First-principles data

- ScNi2Al2(100) surface (P4/nmm, #129), d_slab = 3.8 Å: HSE12s computed VBM–CBM gap 0.00 eV
- Ga2Al5N7 (Imm2, #44), point defect C_{N} (site 2 of 4), C doping level: 7.14%: TASK cell spin magnetic moment 1 μB, max. atomic spin moment ms 0.366 μB
- MgPb2Se3 (P-3m1): B3PW91 computed largest gap near EF 1.055 eV, computed energy of the lowest unoccupied state relative to the highest occupied state 1.055 eV
- CaMg5Zn2 (Immm): r2SCAN D_calc 2.732 g/cm3, average nearest-neighbour interatomic distance 2.849 angstrom, a 3.689 angstrom, lattice parameter b 8.687 angstrom, c-axis lattice parameter 11.09 angstrom, average distance from Zn to its 7 nearest neighbors 2.840 angstrom
- SrRuNiSi2 (I-4m2): MACE-MPA-0 (machine-learned potential) shear modulus (VRH average) 50.65 GPa, modulus of elasticity (Hill average) 122.3 GPa, elastic stiffness constant C11 165.1 GPa, elastic stiffness constant C12 46.66 GPa, elastic stiffness constant C13 45.40 GPa, elastic stiffness constant C33 72.28 GPa
- MgHg3SeTe3(11-20) surface (R3m, #160), d_slab = 11.3 Å: HISS EA 4.29 eV
- Hf2SSe3 (P21/m, #11): MACE-MPA-0+D3(BJ) (machine-learned potential) compression modulus 35 GPa
- Ti2AsPSe8 (C2/m): HSE06+D3(BJ) electronic DOS in a window of about ±0.4 eV centered on the Fermi energy 0.272 states/eV per atom
- Pb2CdSe2Te (Immm, #71), point defect Se_{Cd}⁰, 30 atoms per supercell, pure elements as reference: r2SCAN+rVV10 defect formation enthalpy ΔHf 2.18 eV
- ScNb2B4(100) surface (Immm, #71), d_slab = 7.8 Å: PET-OMAD-S (machine-learned potential) surface energy γ 3.44 J/m2
- BaCu2Se2(11-20) surface (P-3m1, #164), d_slab = 8.3 Å: PBEsol surface energy γ 0.34 J/m2
- dihafnium nitride (Pnnm, #58), point defect H_{i}⁰, supercell of 24 atoms: BEEF-vdW electronic DOS in a window of about ±0.4 eV centered on the Fermi energy 0.423 states/eV per atom
- Ca2SnSiO6 (C2/m, #12): B3LYP ΘD (elastic) 644.2 K
- Zr4RhGe (I422, #97), point defect Nb_{Zr}, substitution level 1/16: MACE-MPA-0 (machine-learned potential) substitutional energy 0.52 eV
- Sc6Ag5Sn(001) surface (Immm, #71), d_slab = 14.4 Å: r2SCAN work function 3.72 eV
- HfTiIr2Ni4Ge4 (I4mm, #107): BLYP (remark: doubtful: it includes the strain energy of another functional's geometry) mixing enthalpy with respect to P4mm TiIrNi2Ge2 and P4mm HfIrNi2Ge2 2.120 meV atom⁻¹
- CaIrPtSi2 (P4/nmm), (100) surface, 6.1 Å film: PBEsol computed VBM–CBM gap 0.00 eV
- Mn2Ge(10-10) surface (P63/mmc, #194), d_slab = 14.2 Å: LDA work function 4.62 eV
- CrCoNi2 (P4/mmm): r2SCAN (remark: doubtful) elastic stiffness constant C44 150.5 GPa, isotropic Poisson ratio (VRH) 0.279, polycrystalline longitudinal elastic wave velocity vl 6.240 km/s, isotropic aggregate VS 3.455 km/s, ΘD (elastic) 516.7 K
- Sc5IrIn4 (P4/mmm, #123): MACE-MPA-0 (machine-learned potential) (remark: without LO-TO splitting) highest Γ-point phonon frequency 233 1/cm
- Co6BPb2 (Fm-3m): r2SCAN magnetic moment per atom 1.06 Bohr magnetons per atom
- CoCu2Al3 (P3m1, #156): PET-OMat-S (machine-learned potential) lowest zone-centre optic mode frequency (negative when imaginary) 64.49 1/cm
- ScRu4Sn3(100) surface (I4/mmm, #139), d_slab = 4.5 Å: PBEsol work function 4.49 eV
- Pd3NiSe6 (R3), Br substituting for Se (site 1 of 2), 1 in 24: r2SCAN a 6.404 angstrom, c-axis lattice parameter 16.69 angstrom, mean dopant-site bond length (CN = 4) 2.621 angstrom, change in cell volume per atom 0.581 %
- Ga23GeSe12S12 (P31m, #157): r2SCAN+D3(BJ) a 6.372 angstrom, c-axis lattice parameter 31.60 angstrom
- Ga3NPAs (P3m1, #156), point defect V_{P}⁰ (site 1 of 2), supercell of 48 atoms: r2SCAN+D3(BJ)-ATM (remark: doubtful: the moment doesn't fit the electron count, so bands are partly filled on this k-mesh) cell spin magnetic moment 1.178 μB, max. atomic spin moment ms 0.114 μB
- NbMoO4(100) surface (I-4m2, #119), d_slab = 6.0 Å: r2SCAN electronic DOS in a window of about ±0.2 eV centered on the Fermi energy 0.469 states/eV per atom
- delafossite copper(I) aluminate (R-3m, #166), point defect Be_{Al}, substitution level 1/7: r2SCAN a 2.826 angstrom, c-axis lattice parameter 16.82 angstrom, mean dopant-site bond length (CN = 6) 1.881 angstrom, change in cell volume per atom -2.077 %
- La2FePdO6(11-20) surface (R-3, #148), d_slab = 11.3 Å: HISS (remark: not the ground state) E_vac − E_VBM 5.69 eV
- Y8InSn5 (I-4, #82), point defect Y_{i}⁰, supercell of 28 atoms: mBEEF (remark: doubtful: the average over energy may be far from the value at the Fermi level itself, and can even change the other way) electronic DOS in a window of about ±0.4 eV centered on the Fermi energy 0.543 states/eV per atom
- Mg2Zn3S4Te(11-20) surface (R3m, #160), d_slab = 5.9 Å: HSE06 average nearest-neighbour interatomic distance 2.361 angstrom, extent of the slab's atomic coordinates along the surface normal 5.096 angstrom, minimum nearest-neighbour distance 2.251 angstrom
- ZrAu3 (Pmmn, #59): EAM (force field) (remark: doubtful: it relaxed to a cell whose proportions differ from the given one's by over 8%) V/N 19.2 Å³/atom